Simulation summary

slab model of the orthorhombic Pca21 ZrO2 (001) surface (free-standing, 6 cation layers), polar axis c, 1×2 cell, with 2 × (OH⁻ added on the positive face and H⁺ added on the negative face), doped with 1 La for Zr and 1 F for O per 53 Å² cell, dopants in the outermost cation layer at the polarization's positive face by one-shot HSE06 on r2SCAN+rVV10 orbitals and geometries (remark: not checked against measurements) -> La incorporation energy from hexagonal La2O3 and HF with monoclinic ZrO2 and H2O formed -2.162 eV per La